Calculated properties

Calculations on the (10-10) surface of MgYTl intermetallic (P-62m) (film 12.9 angstroms in thickness) with vdW-DF-C09 yield a D(E) averaged from about 0.2 eV below to about 0.2 eV above EF of 0.645 states/eV per atom.

With N12, we obtain for Ti2NbSb (P4/mmm) a V/N of 17.4 Å^3/atom.

Calculations on an As dopant on a vanadium site (As(V)) (12-fold site) in vanadium boride V3B2 (P4/mbm) (site fraction 1/18) with HSE06 yield a D(E) averaged from about 0.4 eV below to about 0.4 eV above EF of 0.257 states/eV per atom.

With r2SCAN+rVV10, we obtain for TiCoAl (P63/mmc) (remark: doubtful: the average over energy may be far from the value at the Fermi level itself, and can even change the other way) a D(E) averaged from about 0.4 eV below to about 0.4 eV above EF of 0.325 states/eV per atom.

Calculations on the (010) surface of barium lanthanum oxide Ba3LaO4 (C2/m) (film 7.5 angstroms in thickness) with r²SCAN yield an E_vac − EF of 2.82 eV.

With r²SCAN, we obtain for a (100)-cut slab of NiAu2In intermetallic (approximately 8 Å in thickness, {110}-oriented in the parent tetragonal frame, aluminum in place of the outermost indium) an E_vac − EF of 4.80 eV.

Calculations on the (010) surface of MnFe2Ni3 intermetallic (Amm2) (film 5.2 angstroms in thickness) with BEEF-vdW yield an E_vac − EF of 4.69 eV.

Calculations on HgIn2PbI2Cl2 (Cm) with HSE06 yield a computed Eg of 1.82 eV.